Computed values

Calculations on a free-standing (011) film of 8 cation layers cut from polar orthorhombic (Pmn21) HfO2 (indexed on a 3.4 × 5.1 × 3.8 Å cell, bare, faces named by its polarization as cut) with r2SCAN+rVV10 (remark: not checked against measurements; the film left that phase as it relaxed, and what it became depends on the search; the phase may yet survive in DFT; a lower form may have been missed) yield an effective coordination number (ECoN) of cation layer 1 from the positive polar face of 5.8, an effective coordination number (ECoN) of cation layer 2 from the positive polar face of 6.7, an effective coordination number (ECoN) of cation layer 3 from the positive polar face of 6.7, an effective coordination number (ECoN) of cation layer 4 from the positive polar face of 6.7, an effective coordination number (ECoN) of cation layer 5 from the positive polar face of 6.7 and an effective coordination number (ECoN) of cation layer 6 from the positive polar face of 6.7.
With r2SCAN+rVV10, we obtain for an isolated slab with 12 metal-atom layers built from bulk ferroelectric Pca21 ZrO₂ in the (011) orientation (polar axis c, bare, faces named by its polarization as cut) (remark: not checked against measurements; the film left that phase as it relaxed, and what it became depends on the search) an effective coordination number (ECoN) of cation layer 1 from the positive polar face of 5.6, an effective coordination number (ECoN) of cation layer 2 from the positive polar face of 6.5, an effective coordination number (ECoN) of cation layer 3 from the positive polar face of 6.2, an effective coordination number (ECoN) of cation layer 4 from the positive polar face of 6.4, an effective coordination number (ECoN) of cation layer 5 from the positive polar face of 6.2 and an effective coordination number (ECoN) of cation layer 6 from the positive polar face of 6.3.
With r2SCAN+rVV10, we obtain for a free-standing (111) film of 5 cation layers cut from polar orthorhombic (Pca21) Hf0.5Zr0.5O2 (polar axis c, Hf and Zr in alternate planes, with 2 × (OH⁻ added on the positive face and H⁺ added on the negative face) per 45 Å² cell) (remark: not checked against measurements; it may have no barrier to the lower form; only metastable) an effective coordination number (ECoN) of cation layer 1 from the positive polar face of 5.9, an effective coordination number (ECoN) of cation layer 2 from the positive polar face of 6.8, an effective coordination number (ECoN) of cation layer 3 from the positive polar face of 6.8, an effective coordination number (ECoN) of cation layer 4 from the positive polar face of 6.6 and an effective coordination number (ECoN) of cation layer 5 from the positive polar face of 6.0.
With r2SCAN+rVV10, we obtain for a free-standing (-201) nanosheet of β-Ga₂O₃ (C2/m) containing 2 layers of cations (indexed on a 12.2 × 3.0 × 5.8 Å cell, bare) (remark: not checked against measurements; the film left that phase as it relaxed, and what it became depends on the search) a CN_eff (cation layer 1 from the higher-E_vac side) of 3.8 and a CN_eff (cation layer 2 from the higher-E_vac side) of 4.9.
Calculations on a (001) slab in vacuum with 6 cation layers cleaved from bulk θ-Al₂O₃ (space group C2/m) (indexed on a 11.8 × 2.9 × 5.6 Å cell, 2×1 cell, with 1 × (O replaced by 2 F) on each face per 34 Å² cell) with r2SCAN+rVV10 (remark: not checked against measurements) yield a CN_eff (cation layer 1 from the surface, two-face average) of 4.8, a CN_eff (cation layer 2 from the surface, two-face average) of 4.9 and a CN_eff (cation layer 3 from the surface, two-face average) of 4.9.
With r2SCAN+rVV10, we obtain for a free-standing (112)-oriented anatase TiO₂ film (I41/amd, 6 cation layers thick) (with 3 HF taken up on each face per 29 Å² cell) (remark: not checked against measurements) a CN_eff (cation layer 1 from the surface, two-face average) of 5.7, a CN_eff (cation layer 2 from the surface, two-face average) of 5.9 and a CN_eff (cation layer 3 from the surface, two-face average) of 6.0.
With r2SCAN+rVV10, we obtain for a free-standing (0001) film of 8 cation layers cut from layered hexagonal (P63/mmc) ZnO (indexed on a 3.4 × 3.4 × 4.4 Å cell, bare) (remark: not checked against measurements) a CN_eff (cation layer 1 from the surface, two-face average) of 3.7, a CN_eff (cation layer 2 from the surface, two-face average) of 4.4, a CN_eff (cation layer 3 from the surface, two-face average) of 4.4 and a CN_eff (cation layer 4 from the surface, two-face average) of 4.4.
Calculations on a substrate-free film of 6 cation layers cut parallel to (100) from crystalline GeO₂ of the α-PbO₂ structure type (Pbcn) (indexed on a 4.3 × 5.3 × 4.8 Å cell, bare) with r2SCAN+rVV10 (remark: not checked against measurements) yield a CN_eff (cation layer 1 from the surface, two-face average) of 4.8, a CN_eff (cation layer 2 from the surface, two-face average) of 5.9 and a CN_eff (cation layer 3 from the surface, two-face average) of 6.0.